crystal	symmetry	functional	colour CIELAB (L*)	colour CIELAB (a*)	colour CIELAB (b*)	colour CIELAB (C*)
Ba-Cu-Au-Sn compound Ba2CuAu6Sn	#12	DFT (r2SCAN)	80	-2	8	8